{"compound": "gas-phase reaction B(NMe2) → B + NMe2", "method": "a collision-limit estimate on ωB97M(2)//PBE0-D3(BJ)", "remark": "not checked against measurements", "log10 of an upper bound on the high-pressure rate constant in s⁻¹ (200 °C)": -39.0, "log10 of an upper bound on the high-pressure rate constant in s⁻¹ (300 °C)": -29.2, "log10 of an upper bound on the high-pressure rate constant in s⁻¹ (400 °C)": -22.3}
{"compound": "gas-phase reaction SbCl2(NEt2) → SbCl2 + NEt2", "method": "a collision-limit estimate on PBE0-D3(BJ)", "remark": "not checked against measurements", "log10 of an upper bound on the high-pressure rate constant in s⁻¹ (200 °C)": -5.2, "log10 of an upper bound on the high-pressure rate constant in s⁻¹ (300 °C)": -0.9, "log10 of an upper bound on the high-pressure rate constant in s⁻¹ (400 °C)": 2.1}
{"compound": "gas-phase reaction [YF3]2 → 2 YF3", "method": "a collision-limit estimate on ωB97M(2)//PBE0-D3(BJ)", "remark": "not checked against measurements", "log10 of an upper bound on the high-pressure rate constant in s⁻¹ (200 °C)": -9.8, "log10 of an upper bound on the high-pressure rate constant in s⁻¹ (300 °C)": -4.9, "log10 of an upper bound on the high-pressure rate constant in s⁻¹ (400 °C)": -1.5}
{"compound": "gas-phase reaction InMe3(NHMe2) → InMe3 + HNMe2", "method": "a collision-limit estimate on PBE0-D3(BJ)", "remark": "not checked against measurements", "log10 of an upper bound on the high-pressure rate constant in s⁻¹ (200 °C)": 10.2, "log10 of an upper bound on the high-pressure rate constant in s⁻¹ (300 °C)": 11.6, "log10 of an upper bound on the high-pressure rate constant in s⁻¹ (400 °C)": 12.5}
{"compound": "gas-phase reaction GaMe2(NH2) → GaMe(NH2) + Me", "method": "a collision-limit estimate on CCSD(T)//PBE0-D3(BJ)", "remark": "not checked against measurements", "log10 of an upper bound on the high-pressure rate constant in s⁻¹ (200 °C)": -17.3, "log10 of an upper bound on the high-pressure rate constant in s⁻¹ (300 °C)": -11.1, "log10 of an upper bound on the high-pressure rate constant in s⁻¹ (400 °C)": -6.7}
{"compound": "gas-phase reaction Ni(CO)3(SMe2) → Ni(CO)2(SMe2) + CO", "method": "a collision-limit estimate on ωB97M(2)//PBE0-D3(BJ)", "remark": "not checked against measurements", "log10 of an upper bound on the high-pressure rate constant in s⁻¹ (200 °C)": 1.9, "log10 of an upper bound on the high-pressure rate constant in s⁻¹ (300 °C)": 4.7, "log10 of an upper bound on the high-pressure rate constant in s⁻¹ (400 °C)": 6.6}
{"compound": "gas-phase reaction GaCl2 → GaCl + Cl", "method": "a collision-limit estimate on ωB97M(2)//PBE0-D3(BJ)", "remark": "not checked against measurements", "log10 of an upper bound on the high-pressure rate constant in s⁻¹ (200 °C)": -6.0, "log10 of an upper bound on the high-pressure rate constant in s⁻¹ (300 °C)": -2.3, "log10 of an upper bound on the high-pressure rate constant in s⁻¹ (400 °C)": 0.3}
{"compound": "gas-phase reaction [Ag(NEtMe)]2 → 2 Ag(NEtMe)", "method": "a collision-limit estimate on ωB97M(2)//PBE0-D3(BJ)", "remark": "not checked against measurements", "log10 of an upper bound on the high-pressure rate constant in s⁻¹ (200 °C)": -3.6, "log10 of an upper bound on the high-pressure rate constant in s⁻¹ (300 °C)": 0.5, "log10 of an upper bound on the high-pressure rate constant in s⁻¹ (400 °C)": 3.5}
{"compound": "the gas-phase reaction AgCl(CNMe) → AgCl + CNMe", "system": "CNMe: methyl isocyanide", "method": "a collision-limit estimate on PBE0-D3(BJ)", "remark": "not checked against measurements", "log10 of an upper bound on the high-pressure rate constant in s⁻¹ (200 °C)": -0.4, "log10 of an upper bound on the high-pressure rate constant in s⁻¹ (300 °C)": 2.8, "log10 of an upper bound on the high-pressure rate constant in s⁻¹ (400 °C)": 5.0}
{"compound": "gas-phase reaction SnH3(NCO) → SnH3 + NCO", "method": "a collision-limit estimate on ωB97M-V//PBE0-D3(BJ)", "remark": "not checked against measurements", "log10 of an upper bound on the high-pressure rate constant in s⁻¹ (200 °C)": -24.2, "log10 of an upper bound on the high-pressure rate constant in s⁻¹ (300 °C)": -16.9, "log10 of an upper bound on the high-pressure rate constant in s⁻¹ (400 °C)": -11.8}
{"compound": "gas-phase reaction B(SiMe3)Cl2 → BCl2 + SiMe3", "method": "a collision-limit estimate on ωB97M-V//PBE0-D3(BJ)", "remark": "not checked against measurements", "log10 of an upper bound on the high-pressure rate constant in s⁻¹ (200 °C)": -23.9, "log10 of an upper bound on the high-pressure rate constant in s⁻¹ (300 °C)": -16.6, "log10 of an upper bound on the high-pressure rate constant in s⁻¹ (400 °C)": -11.4}
{"compound": "the gas-phase reaction CuCp(PF3) → CuCp + PF3", "method": "a collision-limit estimate on PBE0-D3(BJ)", "remark": "not checked against measurements", "log10 of an upper bound on the high-pressure rate constant in s⁻¹ (200 °C)": -1.9, "log10 of an upper bound on the high-pressure rate constant in s⁻¹ (300 °C)": 1.8, "log10 of an upper bound on the high-pressure rate constant in s⁻¹ (400 °C)": 4.4}